| Crystal | Method | Remark | Result |
|---|---|---|---|
| Sb_Se defect in a free-standing InSe monolayer | rev-vdW-DF2 | not checked against measurements | formation energy of the neutral defect relative to solid Sb and solid Se 2.02 eV |
| single Au adatom on 2% biaxially tensile-strained freestanding monolayer 2H-MoS$_{2}$ | rev-vdW-DF2 | not checked against measurements | neutral defect formation energy referenced to fcc Au 2.45 eV |